First-principles data

compound, symmetry, theory, density of states N(E) averaged over approximately EF ± 0.2 eV [states/eV per atom]
hexagonal Hf2BiN, "P6_3/mmc, hexagonal", AM05, 0.517